Computed values

| crystal | space group | method | magnetization M [μB/atom] |
|---|---|---|---|
| Mg2Pd | Pnma, #62 | DFT-LDA | 0.00 |